Computed values

Li$_{3}$BrI$_{2}$ (space group Imm2) by r2SCAN+rVV10 → formation energy per atom -1.67 eV atom⁻¹
MoW$_{2}$FeS$_{4}$ (space group P$\bar{1}$) by DFT-PBEsol → formation energy per atom -0.52 eV atom⁻¹
Sc$_{5}$PAs$_{4}$ (space group Immm) by PET-OMat-S (machine-learned potential) → formation energy per atom -1.39 eV atom⁻¹
Zn2Sn2GeO8 (space group C2/m) by MACE-MPA-0 (machine-learned potential) → formation energy per atom -1.64 eV atom⁻¹